Calculated properties

PBEsol run on MgHfO3 [R3c] finished: elastic constant C33 = 265.0 GPa, elastic constant C44 = 99.78 GPa, Poisson's ratio (Hill average) = 0.267, longitudinal speed of sound in a polycrystal = 6.334 km/s, transverse speed of sound in a polycrystal = 3.572 km/s, elastic Debye temperature = 528.0 K